We ran rev-vdW-DF2 on trigonal dibismuth triselenide in P-3m1, #164 and found that its lowest Γ-point phonon frequency excluding acoustic modes (imaginary reported as negative) is 41.94 cm-1.
When Cd3FeCu2O6 in C2/m is calculated with PET-OMat-S (machine-learned potential), the lowest Γ-point phonon frequency excluding acoustic modes (imaginary reported as negative) is -166.5 cm-1.
When ZrV2O4 in Imma (on the lattice of TiV2O4) is calculated with MACE-MPA-0 (machine-learned potential) (remark: doubtful), the lowest Γ-point phonon frequency excluding acoustic modes (imaginary reported as negative) is 123.6 cm-1.
When hexagonal TiAgIn in P63/mmc, #194 is calculated with PET-OMat-S (machine-learned potential), the lowest Γ-point phonon frequency excluding acoustic modes (imaginary reported as negative) is 41.46 cm-1.
When hexagonal TaRu3Co2 in P-6m2, #187 is calculated with DFT-PBEsol, the lowest Γ-point phonon frequency excluding acoustic modes (imaginary reported as negative) is 50.05 cm-1.
We ran DFT-PBEsol on tetragonal CaPtSiN in P4/nmm, #129 and found that its lowest Γ-point phonon frequency excluding acoustic modes (imaginary reported as negative) is 75.88 cm-1, its basal-plane ρ_e-ph at 300 K is 29.37 μΩ-cm, its 300 K lattice-scattering resistivity along c is 45.47 μΩ-cm, its electron-phonon coupling constant λ is 0.384 and its electron mean free path (EMFP) at 300 K is 8.664 nm.
When α-SnS in Pnma (-3% biaxial strain in the (001) plane) is calculated with MACE-MPA-0 (machine-learned potential), the lowest Γ-point phonon frequency excluding acoustic modes (imaginary reported as negative) is 33.20 cm-1.
When monoclinic Y2C3N6 in C2/m, #12 (-2.4% (001) biaxial strain) is calculated with DFT-PBEsol, the lowest Γ-point phonon frequency excluding acoustic modes (imaginary reported as negative) is 114.3 cm-1, the direction-averaged optical dielectric constant is 4.789 and the mean long-wavelength refractive index is 2.188.
We ran DFT-PBEsol on tetragonal Hf2Zr3Zn in P4/mmm, #123 and found that its lowest Γ-point phonon frequency excluding acoustic modes (imaginary reported as negative) is 57.41 cm-1, its basal-plane ρ_e-ph at 300 K is 57.24 μΩ-cm, its 300 K lattice-scattering resistivity along c is 113.9 μΩ-cm, its electron-phonon coupling constant λ is 1.230 and its electron mean free path (EMFP) at 300 K is 1.776 nm.
We ran DFT-PBEsol on tetragonal Cs2SeF2Cl4 in I4/mmm, #139 (uniaxial [110] strain of +2.25%, laterally clamped) and found that its lowest Γ-point phonon frequency excluding acoustic modes (imaginary reported as negative) is -29.71 cm-1, its direction-averaged optical dielectric constant is 2.997 and its mean long-wavelength refractive index is 1.731.
When NaCl-type magnesium selenide (uniaxial [111] strain of -3%) is calculated with DFT-PBEsol, the lowest Γ-point phonon frequency excluding acoustic modes (imaginary reported as negative) is 199.7 cm-1.
When orthorhombic WPdPt in Cmcm, #63 (+2.4% (100) biaxial strain) is calculated with DFT-PBEsol, the lowest Γ-point phonon frequency excluding acoustic modes (imaginary reported as negative) is 76.55 cm-1.